With GGA-PBEsol, we obtain for B2 PdCu (Pm-3m) an EPC constant λ of 0.116 and a 300 K electron mean free path of 26.95 nm.
With r2SCAN meta-GGA, we obtain for orthorhombic W₃VC₄ (Pmm2) an EPC constant λ of 0.417 and a 300 K electron mean free path of 5.914 nm.